DFT results

With HSE06 hybrid DFT, we obtain for the point defect Mn(B) in boron nitride (BN) [F-43m] (charge 0, spin 2, about D2d symmetry, nucleus: B with 4 N at 1.54 to 1.58 Å, 2.6 Å from the atom with the most spin, mean of 8 alike) (remark: the ground state is unsure; the sign means little, as η is near 1) a quadrupole coupling eQVzz/h of ¹¹B of -0.24 MHz and a field-gradient asymmetry η of 0.97.